Simulation summary

crystal & case & functional & remark & defect level (+1/0) above E_V of 4H-SiC [eV] \\
\hline
O at an interstitial site near the interface between (112̄0)-oriented 4H-SiC and its SiO₂ overlayer & 1.4 Å into the 4H-SiC from interface 1, bonded to 2 Si at charge +2, bonded to 3 Si at charge -2 & TASK & one site in one model; includes a wider rearrangement of the stack; its rebonding leaves an atom further out short of a bond; the defect moves or rebonds away from this site; the same calculation in HSE06 missed its lab check & 0.58 \\